* amorphous SiO2 with 4.1 OH groups per square nanometer, reaction (O)2HfCl2* + H2O → (O)2HfCl(OH)* + HCl (co-reactant's ligand exchange; following O-H* + HfCl4 → O-HfCl3* + HCl and then O-H* + O-HfCl3* → (O)2HfCl2* + HCl; the grafted Hf is bonded to two O and one OH of the surface), slab model with a 1.45 nm² lateral cell: ωB97M-V//r²SCAN+rVV10 (remark: r2SCAN+rVV10 missed its lab check on barriers; no saddle was found; one patch of a glass that a learned potential made) activation barrier (from the adsorbed state) 1.47 eV
* InGaZnO4 in the amorphous phase, O atom (bonded to 2 In and 2 Ga; 3.31 Å from the defect) at an O vacancy (charge 0; the missing O was bonded to 2 In, 1 Ga and 1 Zn; nearest metals In at 2.1 Å, Zn at 2.2 Å, In at 2.3 Å, Ga at 2.4 Å and Zn at 3.3 Å): r²SCAN (remark: such values missed their lab check; a learned potential made the glass) quadrupole coupling C_Q of ¹⁷O -2.88 MHz, field-gradient asymmetry η 0.74